DFT results

TiMo2(103) in I4/mmm, tetragonal by DFT (PBE) -> work function 4.6 eV
cubic CsPbF3 in Pm-3m, (210) surface by r2SCAN meta-GGA -> surface energy 0.1 J/m2
LiTlO2 in R-3m, rhombohedral by r2SCAN+rVV10 -> volume 12 Å³/atom
Li6CaCeN4 in P2/m, monoclinic by r2SCAN meta-GGA -> calculated band gap 1.3 eV
PbTiGeO6 in P312, trigonal by HSE06 hybrid DFT -> calculated least direct gap 2.64 eV
Pb7BeI16 in Cm, monoclinic, no spin by rev-vdW-DF2 -> density 5.77 g/cm³
Cr2RuC2 in Cmcm by r2SCAN meta-GGA -> calculated band gap 0.0 eV
PbVO3Br in Pca2_1, orthorhombic by r2SCAN+rVV10 -> volume 16 Å³/atom
WS2, doped with 10^20.55 cm⁻³ Nb, grown at 1100 °C with anion share 1 by our DFT code (r2SCAN) -> log10 of the holes per cm³ 20.55, supersaturation -0.105 eV
HfTaAl6 in P4/mmm, tetragonal by r2SCAN meta-GGA -> net magnetic moment 0.0 μB/atom
CaBeO2 in I-42d, tetragonal, compare: mixture by LDA against the same mixture -> energy in LDA above the mixture of its competing phases 176 meV per atom
tetragonal BiOCl by r2SCAN+D4 -> mean electron effective mass 0.37 m_e
NpNi5 in P6/mmm, hexagonal by r2SCAN meta-GGA -> formation energy -0.2 eV/atom
Na2TiCl6 in P-31m by r2SCAN+rVV10 -> hole mass in the heaviest direction 8.79 mₑ, holes' distance to the next band at their edge 0.21 eV, electrons' least distance to the next band, among the states near their edge 0.02 eV, holes' least distance to the next band, among the states near their edge 0.02 eV
InOBr in Pmmn, orthorhombic by r2SCAN+rVV10 -> formation energy -1.5 eV/atom
TiOBr2 in C2/m, monoclinic by r2SCAN meta-GGA -> electronic permittivity by r2SCAN 5.32
Li3Ca3LaN4 in Pm, monoclinic by r2SCAN meta-GGA -> net magnetic moment 0.0 μB/atom
Sr2PtAg in Amm2, orthorhombic by DFT (PBE) -> net magnetic moment 0.0 μB/atom
Cu3Ag/Cu(111) (T = 400 °C, p = 10000 Pa) by our DFT code (PBE) (remark: counted from water less hydrogen) -> energy of adsorbed O 1.08 eV
CaPtBe(103) in I4_1md, tetragonal by r2SCAN+rVV10 -> surface energy 1.3 J/m2
MgBeC in P4/nmm by r2SCAN meta-GGA -> formation energy 0.0 eV/atom
Rh/Ir(111) surface strained by +2% at 200 °C by VASP (RPBE) -> d-band centre -1.72 eV, lowest exchange energy with the second layer 0.01 eV, CO adsorption energy -1.60 eV, M-CO stretch of atop CO 482 cm⁻¹, C-O stretch of atop CO 2030 cm⁻¹
C11H9O10 in P-3 by r2SCAN meta-GGA -> formation energy -0.7 eV/atom
NaCl-type LuTe(100) by DFT (PBE) -> surface energy 0.2 J/m2